Calculated properties

Crystal & Symmetry & Case & Functional & Remark & Result & lab value \\
\hline
Fe2O3(0001) surface & R-3c & 6.6 Å thin film & GGA-PBE & - & net magnetic moment μ 0.93 μ_B/atom & - \\
w-BN(11-20) surface & P6_3mc & 10.2 Å thin film & GGA-PBEsol & - & surface energy 2.56 J/m^2 & - \\
rock-salt HfC & Fm-3m & Ge replacing C, on 1 of 16 sublattice sites & r²SCAN & - & energy of substitution 3.54 eV & - \\
InGaAl2Sb4 & Pm & - & r²SCAN & - & harmonic average of the effective mass of holes over crystal directions 0.128 m₀ & - \\
TaNb3N4 & Pmm2 & - & DFT-LDA & doubtful & shear modulus (VRH average) 251.5 GPa; Young's modulus (Voigt–Reuss–Hill average) 611.8 GPa; VRH Poisson's ratio 0.216 & - \\
wurtzite BP & P6_3mc & - & GGA-PBE & - & unit-cell parameter a 3.198 Å; unit-cell edge length c 5.303 Å; crystal density 2.954 g/cm3; mean nearest-neighbour distance 1.963 Å; minimum atomic pair distance r_min 1.963 Å & BP (F-43m): density = 2.89 g/cm³ \\
PbI2 & P63mc & neutral I vacancy (site 1 of 4), 36-atom cell & PBE+D3(BJ) & - & average outward displacement of the defect's nearest neighbors -0.260 Å; maximum displacement of a host atom from its unrelaxed position 0.268 Å & - \\
L12 Co3Ti(111) surface & Pm-3m & 10.2 Å thin film & MEAM (force field) & - & surface energy 2.35 J/m^2 & - \\
Fe3Rh3Si2Ge & P-6 & - & SevenNet-l3i5 (machine-learned potential) & - & volume 13.8 Å^3/atom & - \\
tetragonal InLiO2(001) surface & - & 9.3 Å thin film & r²SCAN & doubtful: it includes the strain energy of another functional's geometry & surface energy 0.95 J/m^2 & - \\
SnSiGe2 & P-4m2 & - & PET-OMAD-S (machine-learned potential) & - & bulk modulus 60 GPa & - \\
matlockite-type BaFCl & - & neutral missing F atom, supercell size: 24 atoms & GGA-PBE & - & cell spin magnetic moment 1 μ_B; largest atomic spin magnetic moment 0.027 μ_B & - \\
Al3GaB2N6 & Cm & Zn replacing Al (site 3 of 3), on 1 of 9 sublattice sites & GGA-PBE & doubtful: it includes the strain energy of another functional's geometry & energy of substitution 4.19 eV & - \\
NiAs-type NiS(10-10) surface & - & 6.0 Å thin film & GGA-PBE & doubtful & DOS within ~0.2 eV of E_F 0.607 states/eV per atom & - \\
RhFeGe & P-62m & - & GGA-PBEsol & - & net magnetic moment μ 0.96 μ_B/atom & - \\
Cu2SSe & P3m1 & Sb replacing Se (site 3 of 3), doped with 16.7% antimony & GGA-PBE & - & DOS within ~0.4 eV of E_F 0.345 states/eV per atom & - \\
FeSi-type RuSi(001) surface & P2_13 & 4.7 Å thin film & GGA-PBEsol & - & work function φ 4.70 eV & - \\
TaS2 & - & nanosheet & BLYP & - & work function φ 5.69 eV & - \\
WNbTe4 & Cm & nanosheet, 2-layer stack & vdW-DF-cx & - & DOS within ~0.2 eV of E_F 0.556 states/eV per atom & - \\
MnPd4Zn & P21/m & - & GGA-PBE & not the ground state & volume 15.0 Å^3/atom & - \\
La2LiAg3 & R-3m & - & TPSS & doubtful: it includes the strain energy of another functional's geometry & formation energy -0.12 eV per atom & - \\
Pb2Cs2ICl3Br2 & Fmmm & - & SevenNet-0 (machine-learned potential) & - & bulk modulus 20 GPa & - \\
Si3GeSn2(100) surface & I-4m2 & H-terminated 6.2 Å slab & DFT-LDA & - & EA 3.60 eV & - \\
AlKTe2 & I4/mcm & - & DFT-LDA & - & volume 29.5 Å^3/atom & - \\